Calculated properties

formula  case  functional  remark  quadrupole coupling C_Q of ¹⁷O [MHz]
amorphous InGaZnO4 of low density (5.24 g/cm³)  O atom (bonded to 1 In, 1 Ga and 1 Zn at 1.83 to 2.30 Å), defect-free, quenched sample 5  r2SCAN with semicore states  such values missed their lab check; a learned potential made the glass  4.46